Simulation summary

tetragonal lead titanate, biaxial ε∥ = +1%, (001) plane by DFT-PBEsol (remark: doubtful) -> c-axis length 4.138 angstrom, out-of-plane strain normal to (001) -2.801 % [experiment: unstrained PbTiO3 (tetragonal perovskite, P4mm): a = 3.902, c = 4.143 Å]
diplatinum silicide in I4/mmm, +0.75% [100] uniaxial strain by DFT-PBEsol -> c-axis length 5.934 angstrom, crystal density 15.11 g/cm^3, mean distance to the closest neighbouring atom 2.458 angstrom, shortest Pt–neighbor distance in the first coordination shell 2.458 angstrom, maximum first-shell bond length around platinum 2.975 angstrom, mean lateral strain ε_lat -0.295 % [experiment: unstrained Pt2Si (I4/mmm): density 16.268 g/cm³ (X-ray); unstrained Pt2Si (tetragonal, I4/mmm): a = 3.933, c = 5.91 Å]
rhombohedral Sb in R-3m, -1.5% biaxial strain in the (10-10) plane by DFT-PBEsol -> c-axis length 10.90 angstrom, crystal density 6.903 g/cm^3, mean distance to the closest neighbouring atom 2.910 angstrom, shortest Sb–neighbor distance in the first coordination shell 2.910 angstrom, maximum first-shell bond length around antimony 3.270 angstrom, out-of-plane strain normal to (101̄0) 1.263 % [experiment: unstrained Sb (grey, R-3m): density 6.69 g/cm³; unstrained Sb (rhombohedral, R-3m): a = 4.31, c = 11.25 Å]
ordered Ga₀.₅Al₀.₅N in R3̄m, biaxial ε∥ = +2%, (112̄0) plane by DFT-PBEsol -> c-axis length 14.63 angstrom, crystal density 5.652 g/cm^3, mean distance to the closest neighbouring atom 2.068 angstrom, shortest N–neighbor distance in the first coordination shell 2.053 angstrom, maximum first-shell bond length around nitrogen 2.138 angstrom, out-of-plane strain normal to (112̄0) -0.672 %
Al₂NP in R3m, biaxial ε∥ = -1.6%, (0001) plane by PBE+D3(BJ) -> c-axis length 17.51 angstrom, crystal density 2.829 g/cm^3, mean distance to the closest neighbouring atom 2.015 angstrom, shortest P–neighbor distance in the first coordination shell 2.236 angstrom, maximum first-shell bond length around phosphorus 2.334 angstrom, out-of-plane strain normal to (0001) 0.851 %
rubidium azide in P4/mmm, biaxial ε∥ = +1.5%, (100) plane by DFT-r2SCAN -> c-axis length 5.656 angstrom, crystal density 2.660 g/cm^3, mean distance to the closest neighbouring atom 1.667 angstrom, shortest N–neighbor distance in the first coordination shell 1.183 angstrom, maximum first-shell bond length around nitrogen 1.183 angstrom [experiment: unstrained RbN3 (I4/mcm): density 2.79 g/cm³]
K₂O₆BrCl in R3m by DFT-r2SCAN (remark: doubtful) -> c-axis length 16.56 angstrom, mean interatomic distance between bromine and its 3 nearest neighbouring atoms 1.670 angstrom
wurtzite AlN in P63mc, +0.5% biaxial strain in the (10-10) plane by DFT-PBEsol -> c-axis length 5.014 angstrom, crystal density 3.226 g/cm^3, mean distance to the closest neighbouring atom 1.895 angstrom, shortest N–neighbor distance in the first coordination shell 1.895 angstrom, maximum first-shell bond length around nitrogen 1.910 angstrom, out-of-plane strain normal to (101̄0) -0.319 % [experiment: unstrained AlN (hexagonal, P63mc): a = 3.11, c = 4.979 Å; unstrained AlN (wurtzite, P63mc): density 3.26 g/cm³ (300 K)]
BeZnS₂ in P4̄m2, +1% [100] uniaxial strain by DFT-PBEsol -> c-axis length 5.125 angstrom, crystal density 3.459 g/cm^3, mean distance to the closest neighbouring atom 2.170 angstrom, shortest Be–neighbor distance in the first coordination shell 2.126 angstrom, maximum first-shell bond length around beryllium 2.134 angstrom, mean lateral strain ε_lat -0.260 %